- Ti2In2N in P63/mmc: r²SCAN magnetization M 0.00 Bohr magnetons per atom
- BeZn<sub>2</sub>BaO<sub>4</sub> in I-42m: DD-r2SCANH with spin-orbit coupling difference between the lowest direct and fundamental band gaps (E<sub>dir</sub> − E<sub>g</sub>) in DD-r2SCANH 0.02 eV
- distrontium nitride in R-3m: vdW-DF-cx magnetization M 0.00 Bohr magnetons per atom
- Cu2HfIn in Fm-3m: isotropic Eliashberg theory in r2SCAN isotropic Eliashberg T<sub>c</sub> 0.0 K
- Ta<sub>2</sub>Mn<sub>4</sub>O<sub>9</sub> in P-3c1: r2SCAN+U volume per atom 11.7 Å³ per atom
- Cd<sub>2</sub>HgTe<sub>2</sub>Se in I-4m2: HSE06 wavenumber of the most intense infrared band (HSE06) 120 1/cm, IR intensity of the strongest mode (HSE06) 303 km/mol per formula unit, HSE06 total integrated infrared absorption intensity per unit volume 4.68 km/mol per Å³, HSE06-calculated ratio of the strongest infrared line's strength to the summed strength of all lines 33 %, highest Γ-point phonon frequency without LO–TO splitting (HSE06) 162 1/cm
- Mg4Al3 in P6/mmm: r2SCAN+rVV10 volume per atom 19.8 Å³ per atom
- Pd<sub>2</sub>Ta<sub>3</sub> in R-3m: r2SCAN+rVV10 transport spin polarization (negative if minority spins dominate) 0.00 %, v<sub>F</sub> (rms) 4.90 10⁵ m/s, ħω_p (minimum over directions) 4.02 eV, ρλ 7.8 10⁻¹⁶ Ω m², resistivity times electron mean free path along the axis where the product is smallest 6.2 10⁻¹⁶ Ω m², resistivity scaling figure of merit ρ<sub>0</sub> × λ (worst axis) 15.6 10⁻¹⁶ Ω m²
- Sr<sub>4</sub>LaO<sub>10</sub>B<sub>3</sub> in Cm: r²SCAN crystal density 4.31 g/cm^3, energy relative to the most stable decomposition products 9 meV atom⁻¹, E<sub>coh</sub> 6.39 eV atom⁻¹
- alpha-arsenic(III) selenide: HSE06 theoretical direct band gap 2.25 eV, theoretical band gap with SOC 1.98 eV; vs expt.: optical gap = 2.1 eV (crystalline, absorption energy); As2Se3 (phase not stated): smallest direct gap = 2.2 eV (single crystal, optical absorption and photoconduction)
- Zn<sub>3</sub>Ni in I4/mmm: PBEsol room-temperature resistivity 8.6 uOhm cm
- ordered Ga<sub>0.5</sub>Al<sub>0.5</sub>PO<sub>4</sub> in C2: HSE06+D3 magnetization M 0.00 Bohr magnetons per atom
- RbBiSiS4 in P21/c: HSE06 theoretical bandgap energy 2.80 eV
- ZnCu<sub>2</sub>GeTeS<sub>3</sub> in P1, carriers: electrons: HSE06 HSE06 minimum same-k energy spacing from the lowest conduction band to the next near the conduction band minimum (up to 5 eV) 1.08 eV
- GaGeTe in R-3m: r2SCAN, of the electrons alone, at long wavelengths real part of the refractive index 3.145, n<sub>max</sub> − n<sub>min</sub> 0.629
- ordered MgSn<sub>0.5</sub>Si<sub>0.5</sub>P<sub>2</sub> in I-4: HSE06 theoretical direct band gap 2.34 eV